Crystal & Space group & System & Method & Remark & Result \\
\hline
CdZnTiSe$_4$ & I$\bar{4}$, #82 & (001) in-plane biaxial strain of +3% & GLLB-SC & - & orientationally averaged effective hole mass (harmonic average) 1.249 m_0 \\
Sr$_2$HfTiO$_6$ & Pmm2, #25 & - & PBEsol & doubtful & orientationally averaged effective hole mass (harmonic average) 1.317 m_0 \\
Ca$_2$TiSnO$_6$ & Pmm2, #25 & external pressure of 8 GPa & PBE & doubtful & orientationally averaged effective hole mass (harmonic average) 1.496 m_0 \\
zinc-blende HfC & F-43m & +3% uniaxial strain along [001], other dimensions held & PBE & doubtful & orientationally averaged effective hole mass (harmonic average) 0.776 m_0 \\
SnGe$_3$Si$_2$N$_8$ & Pm, #6 & - & PBE & - & orientationally averaged effective hole mass (harmonic average) 1.465 m_0 \\
Sr2HfZrO6 & P4/mbm & -2.4% biaxial strain in the (001) plane & PBE & doubtful & orientationally averaged effective hole mass (harmonic average) 0.827 m_0 \\
TlAg$_3$Se$_2$ & C2/m, #12 & (001) in-plane biaxial strain of -0.8% & PBE & doubtful & orientationally averaged effective hole mass (harmonic average) 0.299 m_0 \\
KScZr$_2$O$_6$ & P4/mmm, #123 & - & PBE & doubtful & orientationally averaged effective hole mass (harmonic average) 1.279 m_0 \\
SMoO$_6$ & P4/n, #85 & - & PBEsol & doubtful & orientationally averaged effective hole mass (harmonic average) 1.020 m_0 \\
In$_2$BN$_3$ & P3m1, #156 & - & PBEsol & doubtful: the gap is so narrow that the bands may be inverted & orientationally averaged effective hole mass (harmonic average) 0.158 m_0 \\
GeScSb$_3$Te$_7$ & P3m1, #156 & - & PBEsol & - & orientationally averaged effective hole mass (harmonic average) 0.133 m_0 \\
SnZr$_2$GeO$_8$ & Pmm2, #25 & - & PBEsol & - & orientationally averaged effective hole mass (harmonic average) 1.257 m_0 \\
HfWO5 & Pmn21 & +2% biaxial strain in the (100) plane & r²SCAN & - & orientationally averaged effective hole mass (harmonic average) 1.540 m_0; average in-plane stress (tensile positive) 6.357 GPa \\
La$_2$YLuO$_6$ & Pm, #6 & - & LDA & doubtful & orientationally averaged effective hole mass (harmonic average) 4.308 m_0 \\
RbLiTa$_2$O$_6$ & Amm2, #38 & (001) in-plane biaxial strain of -1% & PBE & doubtful & orientationally averaged effective hole mass (harmonic average) 1.732 m_0 \\
WSTe & R3m, #160 & external pressure of 4 GPa & TASK & - & orientationally averaged effective hole mass (harmonic average) 0.599 m_0 \\
Ruddlesden–Popper Li$_2$SrTa$_2$O$_7$ & I4/mmm, #139 & uniaxial [001] strain of -1.5% & PBE & - & orientationally averaged effective hole mass (harmonic average) 1.547 m_0; energy relative to the unstrained structure 0.909 meV/atom; σ$_{uniaxial}$ (tensile > 0) -1.270 GPa \\
TiZrO$_4$ & R$\bar{3}$m, #166 & - & PBEsol & - & orientationally averaged effective hole mass (harmonic average) 0.714 m_0 \\
ZnMgBr2I2 & Pmm2 & - & PBE+D3(BJ) & doubtful & orientationally averaged effective hole mass (harmonic average) 1.111 m_0 \\
Ge$_3$Si$_3$N$_8$ & Pm, #6 & shear strain of +4.5% between the [100] and [010] directions & PBEsol & - & orientationally averaged effective hole mass (harmonic average) 1.202 m_0; energy relative to the unstrained structure 5.353 meV/atom; tangential stress 3.333 GPa \\
Ga$_2$AlPAs$_2$ & P3m1, #156 & +1.5% (11$\bar{2}$0) biaxial strain, out-of-plane dimension fixed & SCAN & - & orientationally averaged effective hole mass (harmonic average) 0.153 m_0; energy relative to the unstrained structure 6.001 meV/atom; average in-plane stress (tensile positive) 2.706 GPa \\
GaAl$_5$P$_3$As$_3$ & P3m1, #156 & (0001) in-plane biaxial strain of +1% & PBEsol & - & orientationally averaged effective hole mass (harmonic average) 0.273 m_0; energy relative to the unstrained structure 2.277 meV/atom; average in-plane stress (tensile positive) 1.669 GPa \\
In2AlGaMg2O8 & Pm & - & PBE & doubtful & orientationally averaged effective hole mass (harmonic average) 3.040 m_0 \\
LiBiO$_3$ & R$\bar{3}$c, #167 & - & PBE & doubtful & orientationally averaged effective hole mass (harmonic average) 2.789 m_0 \\